DFT results

According to r2SCAN meta-GGA, Pb2HfTiO6 in P4/mmm has a volume of 13.1 Å^3/atom.